Calculated properties

DFT-r2SCAN gives ZrCuGe (space group I4/mmm) an average volume per atom of 16 A^3/atom.
DFT-HSE06 gives Li2BeSn (space group F-43m) (remark: doubtful) a calculated min. direct gap of 1.232 eV.
DFT (LDA) predicts that NiWSe4 (space group P2/c) (+1.5% axial strain in the [100] direction) has a DOS near EF (about ±0.4 eV) of 0.668 states/eV per atom.
DFT-HSE06 predicts that Fe7Ni2 (space group P-3m1) (+3.6% biaxial strain parallel to (0001), zero out-of-plane strain) has a net spin moment of 2.5 μB/atom.
rev-vdW-DF2 predicts that Re4S2Se5Te (space group P3m1) has a density ρ of 9.228 g/cm3, an average distance from each atom to its closest neighbor of 2.518 angstrom, a unit-cell edge length a of 3.284 angstrom, a c of 25.65 angstrom and a mean distance between the rhenium site and the 6 closest atoms of 2.530 angstrom.
DFT-PBEsol gives MgCo2O4 (space group Fd-3m) (remark: doubtful) a calculated band-gap energy of 0.8 eV.
mBJ gives ordered Sn0.625Ge0.375O (space group I4mm) a median optical transition energy of 4.952 eV.
DFT-PBEsol predicts that MgRuIrSn (space group F-43m) has an average volume per atom of 15 A^3/atom.